formula & space group & system & method & density of states within about 0.4 eV of the Fermi level [states/eV per atom] \\
\hline
Pt2Ni2GeSi & P4mm, tetragonal & Co at the Ni position, 1 in every 8 substituted & optB88-vdW & 0.237 \\
FeAl3Si2 & Pbcn, orthorhombic & Zn at the Al position (10-fold site), 1 in every 12 substituted & DFT (r2SCAN) & 0.254 \\
B11 TiAg & P4/nmm, tetragonal & W at the Ag position, 1 in every 16 substituted & rMS-RPBEl & 0.622 \\
palladium dibromide & P42/mnm, tetragonal & Se at the Br position, dopant: Se, 12.5% & TM & 0.569 \\